Computed values

a-HfO2 slab with 6.7 surface OH per nm², reaction [C6H6N]* + GaCl3 → Cl* + [C6H6N]GaCl2 at a full inhibitor layer of aniline (bound by aniline + OH* → C6H6N* + H2O; 4.2 per nm²), less one molecule per cell,, A = 1.19 nm² per cell by rev-vdW-DF2//r2SCAN+rVV10 (remark: not checked against measurements; from a constrained structure, not a true saddle; one patch of a glass that a learned potential made) -> ΔE‡ relative to the separated reactants -0.42 eV, energy barrier with respect to the adsorbed state 0.58 eV
alpha-cristobalite SiO2(101) with a surface Cl concentration of 4.9 atoms nm⁻², reaction MoCl5 → MoCl4* + Cl* (opening one of the surface's Si-O bonds), lateral cell area 1.63 nm², under 10 Pa of gas by transition-state theory on rev-vdW-DF2//r2SCAN+rVV10 (remark: this method missed its lab check on sticking probabilities; a lower path may exist; with estimated vibrations) -> log10 of the first-order rate constant for reaction of the adsorbed species, in s⁻¹, at 250 °C -19.0
(111) face of TiN with a complete NH adlayer in the bulk-continuation nitrogen sites, reaction Ru(dmbd)(CO)3 → Ru(dmbd)(CO)2* + CO (Ru(dmbd)(CO)3 = tricarbonyl(2,3-dimethylbutadiene)ruthenium), lateral cell area 0.93 nm², under 10 Pa of gas by transition-state theory on rev-vdW-DF2//r2SCAN+rVV10 (remark: this method missed its lab check on sticking probabilities; a product has no bond to the surface, and might desorb; the saddle may be that of another motion) -> log10(k_−1/s⁻¹) for the reverse step at 250 °C 9.9